Compound; Space group; Case; Method; Result
CdZn3S3Se; P3m1, No. 156; -; DFT-PBEsol; conduction-band effective mass 0.14 m_e
Mn2FeTe3; R32; -; DFT (LDA); "DOS within ~0.4 eV of E_F 1.147 states/eV per atom; spin polarization near the Fermi level -44.62 %; largest atomic spin magnetic moment 3.418 Bohr magnetons"
VSn2Se6; P-3m1, No. 164; strained +3.38% in shear between [11-20] and [0001]; DFT (LDA); magnetic moment per atom 0.13 μ_B/atom
V6PtPd; P4/mmm, No. 123; (001) biaxial strain, ε = -0.5%; MACE-MPA-0 (machine-learned potential); volume per atom 13.8 Å³/atom